- cubic indium oxide, Zn-Sn pair (Zn_In–Sn_In), charge +1, spin 1/2, on the In site with 6 O at a mean 2.19 Å and the In site with 6 O at a mean 2.19 Å, about C1 symmetry, nucleus: In with 6 O at 2.12 to 2.29 Å, 4.79 Å from the atom with the most spin: HSE06 (remark: a lower, rearranged state exists; the isotropic part lacks core polarization) isotropic part of the ¹¹⁵In hyperfine interaction -43.4 MHz, ¹¹⁵In anisotropic HF coupling A_aniso (A∥ = A_iso + 2A_aniso) 1.47 MHz
- zinc-blende InP [F-43m], Si on P's site, charge 0, spin 1/2, about Cs symmetry, nucleus: In with 1 Si at 2.55 Å and 3 P at 2.57 Å, 2.55 Å from the atom with the most spin: DD-PBE0 on HSE06 geometries (remark: sensitive to the k-mesh; rough, as it's sensitive to the k-mesh; the isotropic part lacks core polarization) isotropic part of the ¹¹⁵In hyperfine interaction -63.6 MHz, ¹¹⁵In anisotropic HF coupling A_aniso (A∥ = A_iso + 2A_aniso) -1.21 MHz